Simulation summary

When tetrakis(dimethylamido)hafnium adsorbed on a full inhibitor layer of trimethoxy(phenyl)silane (bound by SiPh(OMe)3 + H* → SiC8H11O2* + CH4O; 2.1 per nm²), less one molecule per cell, on a-SiO2 with an OH site density of 4.1 sites/nm² (slab cell with a surface area of 1.45 nm²) is calculated with transition-state theory on r2SCAN+rVV10 (remark: not checked against measurements; one patch of a glass that a learned potential made; the reference layer relaxed to a lower form; the slab has a lower form; with estimated vibrations), the Arrhenius activation energy of molecular desorption (250 °C) is 0.90 eV, the log10 of the prefactor of molecular desorption in s⁻¹ (250 °C) is 19.1, the log10 of the rate constant of molecular desorption in s⁻¹ (150 °C) is 8.4, the log10 of the rate constant of molecular desorption in s⁻¹ (250 °C) is 10.4 and the log10 of the rate constant of molecular desorption in s⁻¹ (350 °C) is 11.8.